DFT results

Calculations on an N atom (in C4H12NSi; bonded to 2 C and Si; accepting an H bond from O) of the adsorbed product of the step O-H* + SiH2(NEt2)2 → O-SiH2(NEt2)* + HNEt2 on (101) face of alpha-cristobalite SiO₂ carrying 4.9 hydroxyls per square nanometre as single silanols (coverage 0.61 per nm²) with PBEsol ΔSCF on r2SCAN+rVV10 geometries (remark: its lab check passed, but had no case like this; the product may have lower forms) yield a N 1s binding energy (referenced to the vacuum level of the adsorbate-free surface, calibrated to one measured line) of 404.58 eV.
Calculations on a surface N atom (bonded to 2 H, and to Si of the adsorbate; accepting an H bond from N, donating an H bond to N; 0.9 Å above the adsorbate-free surface's top heavy atom) beside reacted SiCl2 (turned into Cl2H2NSi (with NH2 from the slab, on Si)) on β-Si3N4(0001) with 6.0 NH2 and 6.0 NH per nm² (coverage 0.67 per nm²) with PBEsol ΔSCF on r2SCAN+rVV10 geometries (remark: its lab check passed, but had no case like this; other products may be lower) yield a N 1s binding energy (referenced to the vacuum level of the adsorbate-free surface, calibrated to one measured line) of 402.55 eV and a N 1s chemical shift referenced to the substrate's own N 1s line of 2.00 eV.
Calculations on an N atom (bonded to 2 H and C, and to Si of the surface) of intact adsorbed tBuNH2 on Si(100)-p(2×2) (clean, buckled dimers) (coverage 0.85 per nm²) with HSE06 ΔSCF on r2SCAN+rVV10 geometries yield a N 1s binding energy (referenced to the vacuum level of the adsorbate-free surface, calibrated to one measured line) of 406.03 eV.
With r2SCAN ΔSCF on r2SCAN+rVV10 geometries, we obtain for an N atom (bonded to 2 H and N) of intact adsorbed N2H4 on clean NiAl(110) (coverage 1.08 per nm²) (remark: its lab check passed, but had no case like this) a N 1s binding energy (referenced to the Fermi level, calibrated to one measured line) of 399.82 eV.
Calculations on an N atom (in C8H25HfN4; bonded to 2 C and Hf, and to Hf of the surface) of reacted Hf(NMe2)4 (turned into C8H25HfN4 (with H from the slab, on Hf and O)) on a-HfO₂ (6.7 OH/nm²) (coverage 0.84 per nm²) with HSE06 ΔSCF on r2SCAN+rVV10 geometries (remark: its lab check passed, but had no case like this; one small patch, and a learned potential made the glass; other products may be lower) yield a N 1s binding energy (referenced to the vacuum level of the adsorbate-free surface, calibrated to one measured line) of 402.55 eV.
With HSE06 ΔSCF on r2SCAN+rVV10 geometries, we obtain for an N atom (in C6H18N3Si; bonded to 2 C and Si; one of 2 alike) of reacted SiH(NMe2)3 (split into C6H18N3Si (on O and Zn) and H (on Ga)) on InGaZnO₄ (amorphous, bare surface) (coverage 0.86 per nm²) (remark: its lab check passed, but had no case like this; one small patch, and a learned potential made the glass; other products may be lower) a N 1s binding energy (referenced to the vacuum level of the adsorbate-free surface, calibrated to one measured line) of 404.42 eV.
Calculations on a surface N atom (bonded to 3 Al, and to Al of the adsorbate; 1.7 Å below the adsorbate-free surface's top heavy atom) beside the adsorbed product of the step N-AlEt2* + NH3 → N-AlEt(NH2)* + C2H6 (earlier: AlEt3 monomer binds at N-H and loses Et as C2H6) on AlN(10-10), with one NH2 on each top Al and one H on each top N (coverage 1.08 per nm²) with PBEsol ΔSCF on r2SCAN+rVV10 geometries (remark: its lab check passed, but had no case like this; the product may have lower forms) yield a N 1s binding energy (referenced to the vacuum level of the adsorbate-free surface, calibrated to one measured line) of 401.00 eV and a N 1s chemical shift referenced to the substrate's own N 1s line of 0.06 eV.
Calculations on an N atom (in C8H24N4Ta; bonded to 2 C and Ta, and to Al of the surface; one of 2 alike) of reacted Ta(NMe2)5 (split into C8H24N4Ta (on Al and O) and C2H6N (on Al)) on bare α-Al2O3(0001) (coverage 0.73 per nm²) with r2SCAN ΔSCF on r2SCAN+rVV10 geometries (remark: its lab check passed, but had no case like this; other products may be lower) yield a N 1s binding energy (referenced to the vacuum level of the adsorbate-free surface, calibrated to one measured line) of 404.31 eV.
Calculations on an N atom (in C2H6N; bonded to 2 C, and to Ir of the surface) of reacted Sn(NMe2)4 (split into C6H18N3Sn (on Ir) and C2H6N (on Ir)) on clean Ir(111) surface (coverage 0.98 per nm²) with PBEsol ΔSCF on r2SCAN+rVV10 geometries (remark: its lab check passed, but had no case like this; other products may be lower) yield a N 1s binding energy (referenced to the Fermi level, calibrated to one measured line) of 397.71 eV.
With PBEsol ΔSCF on r2SCAN+rVV10 geometries, we obtain for an N atom (in C2H6N; bonded to 2 C, and to 2 Ru of the surface) of the adsorbed product of the step Ta(NMe2)5 → Ta(NMe2)4* + NMe2* on bare Ru(0001) (coverage 0.99 per nm²) (remark: its lab check passed, but had no case like this; the product may have lower forms) a N 1s binding energy (referenced to the Fermi level, calibrated to one measured line) of 398.80 eV.
With r2SCAN ΔSCF on r2SCAN+rVV10 geometries, we obtain for an N atom (in C9H17HfN2; bonded to 2 C and Hf, and to Mo of the surface) of reacted HfCp(NMe2)3 (split into C9H17HfN2 (on Mo and O) and C2H6N (on Mo)) on Mo(110) slab with a p(2×1) array of O adatoms in threefold-coordinated hollows (½ monolayer) (coverage 0.89 per nm²) (remark: its lab check passed, but had no case like this; other products may be lower) a N 1s binding energy (referenced to the Fermi level, calibrated to one measured line) of 398.16 eV.